Simulation summary

Within revPBE, La2YAl3O9 in Cmmm (+3% biaxial strain in the (001) plane) is found to have a computed band gap of 2.8 eV.
CaF2-type platinum dialuminide (+2% biaxial strain in the (001) plane, other dimensions held) was studied in RPBE, where its lowest q = 0 optical phonon frequency ν_opt (minus sign if imaginary) equals 200.1 1/cm.